{"formula": "YAuAs2", "sg": "P4/nmm", "xc": "SevenNet-0 (machine-learned potential)", "lowest q = 0 optical phonon frequency ν_opt (minus sign if imaginary) [cm-1]": -79.07}